We ran the RPA on formation and cohesion (on r2SCAN's orbitals) on Mg2NiRh (space group Fm-3m) and found that its E_f (RPA) is -0.32 eV atom⁻¹ and its RPA atomization energy per atom is 3.48 eV atom⁻¹.
We ran the RPA on formation and cohesion (on r2SCAN's orbitals) on CaHf₂ZrN₄ (space group P6₃/mmc) (remark: from hcp Zr) and found that its E_f (RPA) is -1.79 eV atom⁻¹.